First-principles data

* Ag2 Fe1 Ge1 S4 (space group No. 82), at 300 K: DFT-r2SCAN 100 × F_cubic/F_harmonic at classical thermal displacements 22, percentage contribution of four-phonon processes to the scattering of heat-carrying phonons 30, percentage contribution of tunneling to thermal conductivity 15